DFT results

r²SCAN predicts that LuHfAu4 (space group P4/mmm) has a density of 16.64 g/cm³, an energy above competing phases of 9 meV/atom, a cohesive energy of 4.83 eV/atom and a states at Fermi level of 0.22 per eV per atom.